Ba2P (Cmce), point defect Se(P), 1 in 8 by DFT (PBEsol) -> substitution energy E_sub -1.4 eV
Zr2PdGe2 (C2/m), Sn substituting for Ge (next to 1 Ge, 3 Pd and 5 Zr), 1 in 12 by vdW-DF3-opt1 (remark: doubtful: it includes the strain energy of another functional's geometry) -> substitution energy E_sub 1.0 eV
Ti2Rh (I4/mmm), point defect W(Rh), 1 in 9 by HSE06 hybrid DFT -> substitution energy E_sub 3.0 eV
Y2ScAs2 (P4/mbm), Sb substituting for As, 1 in 12 by DFT (PBEsol) -> substitution energy E_sub 0.9 eV
A15 V3Ge, point defect Rh(Ge), 1 in 8 by r2SCAN meta-GGA -> substitution energy E_sub 0.1 eV
ZnIn2S2Se2 (P1), P substituting for Se (site 2 of 2), 1 in 10 by r2SCAN+D4 (remark: doubtful: it includes the strain energy of another functional's geometry) -> substitution energy E_sub 2.0 eV
2H-tungsten disulfide (P6_3/mmc), point defect Au(W), 1 in 8 by rev-vdW-DF2 (remark: doubtful) -> substitution energy E_sub 6.3 eV
Mg4RhAu2Ag (R-3m), point defect Sn(Mg) (next to 3 Ag, 4 Au, 6 Mg and 1 Rh), 1 in 16 by DFT (PBEsol) (remark: doubtful) -> substitution energy E_sub 0.5 eV
Ca4PdAg (P4/mcc), point defect Ni(Pd), 1 in 4 by DFT-LDA (remark: doubtful: it includes the strain energy of another functional's geometry) -> substitution energy E_sub 1.4 eV
Ba5Sr2Ca5 (C2/m), Sc substituting for Sr, 1 in 6 by DFT (PBEsol) -> substitution energy E_sub 1.1 eV
CsKNa2Te2 (P4mm), point defect As(Te) (site 2 of 2), 1 in 8 by PET-OMat-S (machine-learned potential) -> substitution energy E_sub 2.5 eV
WNi4 (C2/m), point defect Pt(Ni), 1 in 24 by HSE06 hybrid DFT -> substitution energy E_sub -0.6 eV
hexagonal PuGa3, point defect Al(Ga), 1 in 18 by DFT-LDA (remark: not the ground state; doubtful: it includes the strain energy of another functional's geometry) -> substitution energy E_sub 0.1 eV
GST124 (GeSb2Te4) (R3m), point defect Cd(Sb) (site 1 of 2), 1 in 8 by rVV10 (remark: doubtful) -> substitution energy E_sub -0.3 eV
dihafnium sulfide (Hf2S) (P6_3/mmc), point defect Y(Hf), 1 in 16 by DFT-LDA (remark: doubtful: it includes the strain energy of another functional's geometry) -> substitution energy E_sub 0.2 eV
Sr2CaAu2 (P4/mbm), point defect Ta(Ca), 1 in 6 by DFT (PBEsol) -> substitution energy E_sub 3.3 eV
Sn2Ge2STe3 (R3m), point defect In(Sn) (3-fold site), 1 in 8 by PET-OMat-S (machine-learned potential) -> substitution energy E_sub -0.1 eV
Sc2GaAl3N6 (P4mm), point defect Y(Sc) (site 1 of 2), 1 in 8 by r2SCAN+SOC -> substitution energy E_sub 2.0 eV
CdHg5Te6 (P1), point defect Zn(Hg) (site 3 of 5), 1 in 10 by MACE-MPA-0 (machine-learned potential) -> substitution energy E_sub -0.5 eV
La2AuZnSi2 (P-6m2), Y substituting for La, 1 in 8 by SOGGA (remark: doubtful: it includes the strain energy of another functional's geometry) -> substitution energy E_sub 0.0 eV
zirconium germanate (ZrGeO4) (I4_1/a), point defect Rh(Zr), 1 in 8 by HSE06 hybrid DFT (remark: doubtful: the cell isn't fully relaxed) -> substitution energy E_sub 11.3 eV
Hf3Rh2Al3 (P-62m), Ge substituting for Al, 1 in 9 by r2SCAN meta-GGA -> substitution energy E_sub -0.1 eV
CdHg3Zn2S6 (P3m1), point defect Au(Zn) (site 2 of 2), 1 in 6 by DFT (PBEsol) -> substitution energy E_sub 2.3 eV
Cu2HgSiS4 (Pmn21), Au substituting for Si, 1 in 4 by DFT (PBEsol) -> substitution energy E_sub 3.1 eV
TiPd6In (P4/mmm), point defect Nb(Ti), 1 in 4 by MS1 (remark: doubtful: it includes the strain energy of another functional's geometry) -> substitution energy E_sub 0.6 eV
FeGa4Al (I4/mcm), point defect Ge(Al), 1 in 4 by DFT (PBEsol) -> substitution energy E_sub 0.2 eV
Ca3SiO (Imma), point defect Te(Si), 1 in 6 by DFT-LDA (remark: doubtful: it includes the strain energy of another functional's geometry) -> substitution energy E_sub -0.6 eV
WCr4Ga (F-43m), point defect Cd(Ga), 1 in 4 by WC (remark: doubtful: it includes the strain energy of another functional's geometry) -> substitution energy E_sub 0.9 eV
TaSn2S4Se2 (P-3m1), Ga substituting for Sn, 1 in 8 by HSE06+D3(BJ) (remark: doubtful: it includes the strain energy of another functional's geometry) -> substitution energy E_sub 0.2 eV
MoSi2-type Au2Al (I4/mmm), point defect As(Al), 1 in 9 by HSE06 hybrid DFT -> substitution energy E_sub 1.9 eV
tetragonal zircon BiVO4 (I41/amd), Br substituting for O, 1 in 24 by r2SCAN meta-GGA -> substitution energy E_sub 3.4 eV
Fe13Ge3 (Pm-3m), point defect Pd(Ge), 1 in 6 by MACE-MPA-0 (machine-learned potential) -> substitution energy E_sub 1.0 eV